Computed values

| formula | case | theory | remark | (+3/+1) charge transition level above the a-In$_{2}$O$_{3}$ VBM [eV] |
|---|---|---|---|---|
| V_O with added H near the a-HfO$_{2}$/a-In$_{2}$O$_{3}$ interface | at a depth of 1.0 Å in amorphous HfO$_{2}$ from interface 1 | HISS | one site in one model; one charge is only metastable; the passivant doesn't stay bonded at the defect; a nearby site is lower; a lower state of another sort isn't counted; its depth differs with its charge; the same calculation in HSE06 missed its lab check | 3.20 |